## PdNiAg2 (space group Pmmm), spins alternating (001) planes
DFT (PBE) results
largest atomic spin magnetic moment: 0.386 μB
total energy relative to the FM-initialised calculation: -0.95 meV per Ni atom

## ZnMnCdS3 (space group Imm2), +1.5% biaxial strain in the (001) plane, other dimensions held
DFT (PBEsol) results
largest atomic spin magnetic moment: 3.944 μB
strain energy E_s: 3.625 meV/atom
mean in-plane stress (negative in compression): 1.953 GPa

## CuNdLaO4 (space group I4mm), -2.4% uniaxial strain along [110]
DFT (PBE) results
largest atomic spin magnetic moment: 2.667 μB
σ (uniaxial, tension positive): -6.466 GPa

## CsCl-type MnPd
DFT (PBEsol) results
remark: not the ground state
largest atomic spin magnetic moment: 3.881 μB
measured: MnPd (P4/mmm): ordered moment 4.4 μB (for Mn, neutron diffraction)

## alpha-Sr2VO4 (space group I4/mmm), +1.5% biaxial strain in the (110) plane
HSE06 hybrid DFT results
remark: doubtful: the cells may be in different spin or electronic states, so their differences needn't come from the stated change
largest atomic spin magnetic moment: 0.943 μB

## CoMo2 (space group Fm-3m)
DFT (PBE) results
remark: not the ground state; doubtful
largest atomic spin magnetic moment: 0.272 μB

## Co2Na2K4O5 (space group P42/mnm)
PBE+U results
largest atomic spin magnetic moment: 2.530 μB

## CsLiCrO3 (space group Cmcm)
r2SCAN meta-GGA results
largest atomic spin magnetic moment: 1.990 μB

## IrMnSi (space group Pnma)
DFT (PBE) results
largest atomic spin magnetic moment: 3.390 μB
measured: ordered moment 3.8 μB (for Mn, non-collinear cycloidal magnetic structure, neutron scattering)

## W2TiVO8 (space group Immm), +2.4% biaxial strain in the (001) plane
HSE06 hybrid DFT results
remark: not the ground state
largest atomic spin magnetic moment: 1.550 μB

## BiMn2CuTe4 (space group Cm)
DFT-LDA results
largest atomic spin magnetic moment: 4.588 μB

## Fe6LiGe4 (space group R-3m), +0.75% biaxial strain in the (0001) plane
DFT (PBEsol) results
largest atomic spin magnetic moment: 1.619 μB
strain energy E_s: 1.594 meV/atom
mean in-plane stress (negative in compression): 2.661 GPa